{"formula": "LuMn2Rh4Sn", "sg": "P4/mmm", "xc": "r2SCAN", "net magnetization [μB per atom]": 1.2}
{"formula": "nickel iron oxide (Ni4FeO5)", "sg": "C2/m", "xc": "r2SCAN+U", "net magnetization [μB per atom]": 0.0}